Compound & Symmetry & Functional & Maximum spin magnetic moment on a single atom [μ_B] \\
\hline
MnLi$_2$F$_4$ & Cmmm & DFT (PBEsol) & 4.547 \\